| Crystal | Symmetry | Case | Functional | Remark | Substitutional energy [eV] |
|---|---|---|---|---|---|
| YScN2 | Pmm2 | Si_N defect (site 6 of 8), 1-in-16 replacement | r2SCAN+D3(BJ) | doubtful: it includes the strain energy of another functional's geometry | 7.26 |
| SbSeO | - | Te substituting for Sb in a sheet, 1 in 10 | mBEEF | doubtful: it includes the strain energy of another functional's geometry | 1.58 |
| LiNbO2 | R3m | Ti substituting for Nb, 1 in 13 | r2SCAN | - | -0.53 |
| Ti3In | Pm-3m | Ge_In defect, 1-in-8 replacement | PBEsol | - | -1.04 |
| Zr5Cu2Al | C2/m | Si_Al defect, 1-in-4 replacement | r2SCAN | - | -0.32 |
| Sr2ZrAlO6 | I4/mmm | N_O defect, 1-in-18 replacement | vdW-DF-cx | doubtful: it includes the strain energy of another functional's geometry | 4.72 |
| LaAl3O6 | C2/c | Sr_La defect, 1-in-4 replacement | AM05 | doubtful: it includes the strain energy of another functional's geometry | 3.89 |
| CaIrAl4Si2 | P4/mmm | Mg_Ca defect, 1-in-4 replacement | PBEsol | - | 1.96 |
| Ta3S5 | P1 | As_S defect (site 7 of 10), 1-in-20 replacement | PBEsol | - | 2.14 |
| NbRh | Pmma | Cr_Nb defect (site 1 of 2), 1-in-12 replacement | PBEsol | - | 0.82 |
| SrBi2O6 | P-31m | Hf_Bi defect, 1-in-6 replacement | r2SCAN | doubtful | -5.99 |
| ZrIrSn | P-62c | Au_Ir defect (10-fold site), 1-in-12 replacement | PBEsol | - | 0.35 |